orthorhombic Cd2CuGaTe4 in Pmn21
functional: hybrid DFT (HSE06)
theoretical band gap: 1.39 eV